Simulation summary

## Ni5Pt3 (R-3m), (10-11) surface
r2SCAN meta-GGA results
surface energy: 1.82 J/m²

## trigonal magnesium scandium tin oxide Mg2Sc2Sn2O9 (P-3c1)
r2SCAN meta-GGA results
shear modulus: 83 GPa
Young's modulus: 213 GPa

## cubic In4GeTe4 (I-43m)
HSE06 hybrid DFT results
theoretical band gap: 1.51 eV

## scheelite-type LaAsO4
HSE06 hybrid DFT results
theoretical band gap: 6.26 eV